First-principles data

compound  method  shortest bond from adsorbate Ir to surface Al [Å]  shortest bond from adsorbate Ir to surface Ir [Å]  longest Ir-C bond length within the adsorbate [Å]  longest C-C bond length within the adsorbate [Å]
Ir(cyclo[CH2CH2CHCHCH2CHCHCH]) adsorbed on Al/Ir-terminated IrAl(110)  rev-vdW-DF2  2.47  2.67  2.29  1.53